crystal  symmetry  theory  remark  electron band mass [mₑ]
Ga2SnTe  I-42d, tetragonal  HSEsol+SOC  -  0.03
LiSrAs  P63/mmc, hexagonal  mBJ  -  0.47
TiSiC2  Pmn21, orthorhombic  DFT-r2SCAN  -  0.56
YGeNO2  Imma  DFT-r2SCAN  -  0.70
SnSi5C6  P-4m2  GFN1-xTB (tight binding)  -  0.44
Mg3Ge2CN6  C2/m, monoclinic  DFT (LDA)  doubtful  0.56
Be2CdZn2Te5  I-4m2, tetragonal  DFT-PBEsol  -  0.17
RbGaTe2  I4/mcm, tetragonal  DFT-PBEsol  -  0.28